DFT results

With HISS, we obtain for a (100) slab of orthorhombic Pb<sub>5</sub>Se<sub>2</sub>Te<sub>3</sub> (space group Immm) (slab thickness = 4.4 Å) (remark: doubtful: the cells may differ in a second way, such as a distortion that only some of them made, so their differences needn't come from the stated change) a calculated smallest direct gap of 1.780 eV.
Calculations on neutral Va<sub>Fe</sub> (site 2 of 3) in monoclinic Fe<sub>3</sub>NbLi<sub>4</sub>O<sub>12</sub> (space group P2) (40-atom simulation cell, with respect to the elemental phases) with r2SCAN+rVV10 (remark: not the ground state; doubtful: it includes the strain energy of another functional's geometry) yield a ΔE<sub>f</sub> of 10.11 eV.